Simulation summary

Within LAK with a full core hole on r2SCAN geometries, an O atom (neighbours Ga at 1.84 Å (which has 3 O), In at 2.12 Å (5 O), In at 2.13 Å (6 O); 2.94 Å from the defect) at an O vacancy (charge 0; the missing O was bonded to 2 Ga and 1 Zn; nearest metals Zn at 1.3 Å, Ga at 1.6 Å, Ga at 1.7 Å, Ga at 3.5 Å and In at 3.8 Å) in a-InGaZnO$_{4}$ (low density, 4.75 g/cc) (smeared by 1 eV, energy axis anchored to the peak position measured for ZnO) (remark: such values missed their lab check; a learned potential made the glass) is found to have an O K-edge absorption threshold (taken at a cross-section of 0.25 Mb) of 531.63 eV, a centre of gravity of the oxygen K-edge X-ray absorption spectrum over 528–548 eV of 538.36 eV, a photon energy of the 1st of 3 absorption maxima at the oxygen K edge of 533.9 eV, a photon energy of O K-edge absorption peak 2 of 3 of 536.2 eV and an energy position of peak 3 of 3 in the O K-edge absorption spectrum of 538.3 eV.